Formula & Symmetry & System & Theory & Result \\
\hline
Ir$_{2}$Pd & I4/mmm, #139 & (001) biaxial strain, ε = -0.8% & PET-OMat-S (machine-learned potential) & energy relative to the unstrained cell 2.398 meV/atom; mean in-plane stress, positive in tension -3.331 GPa \\
SnSi$_{3}$Ge$_{4}$ & P3m1, #156 & +3.6% biaxial strain in (0001), no Poisson relaxation & MACE-MPA-0 (machine-learned potential) & energy relative to the unstrained cell 27.11 meV/atom; mean in-plane stress, positive in tension 4.679 GPa \\
chalcopyrite silver indium selenide & - & (001) biaxial strain, ε = -2% & LDA & energy relative to the unstrained cell 3.137 meV/atom; mean in-plane stress, positive in tension -0.936 GPa \\
FeCo$_{2}$Pt & Cm, #8 & uniaxial strain ∥ [001]: +0.75% & EAM (force field) & energy relative to the unstrained cell 0.449 meV/atom; uniaxial stress, positive in tension 1.650 GPa \\